DFT-r2SCAN run on Ru (11-22) grain boundary with C at interstitial site 1 finished: ΔE_seg per defect = -1.01 eV, GB excess volume = 0.290 Å, specific resistance AR = 0.4211 fΩ m²
r²SCAN (VASP, on a learned potential's structure, coarse mesh) run on Ir Σ5(210) GB with interstitial P (site 1) and interstitial B (site 2) in a 2× supercell finished: ΔE_seg per defect = -1.75 eV
DFT-r2SCAN run on O-decorated Ru (20-21) grain boundary (interstitial sites 1 and 3 occupied) finished: ΔE_seg per defect = -1.49 eV, γGB = -0.973 J/m^2, GB excess volume = 0.676 Å, specific resistance AR = 0.8852 fΩ m²
DFT-r2SCAN run on Σ17(410) grain boundary in Cu with C in hole 1 and C in hole 2 and C in hole 3 and C for its roomy atom finished: ΔE_seg per defect = -1.12 eV, γGB = -1.75 J/m^2, GB excess volume = 1.08 Å
PET-MAD (a learned potential) run on a Σ3(111) grain boundary in Ir with H in hole 1 and Si for its roomy atom and Si for its tight atom, in a 2-fold cell finished: ΔE_seg per defect = -0.254 eV, γGB = -0.855 J/m^2, GB excess volume = 1.95 Å
PET-MAD (a learned potential) run on a Σ5 twist (100) grain boundary in Cu with its roomy atom taken out and S for its tight atom, in a 4-fold cell finished: ΔE_seg per defect = 0.119 eV, GB excess volume = 0.478 Å
r²SCAN (our DFT code, relaxing) run on Σ = 3 (111) boundary in tungsten with S_W at the site of small free volume finished: ΔE_seg per defect = -3.27 eV, γGB = -0.365 J/m^2, GB excess volume = 0.917 Å, specific resistance AR = 1.806 fΩ m²
PET-MAD (a learned potential) run on Σ17(410) grain boundary in Mo, second form, with S for its roomy atom and S for its tight atom finished: ΔE_seg per defect = -2.37 eV, GB excess volume = 0.953 Å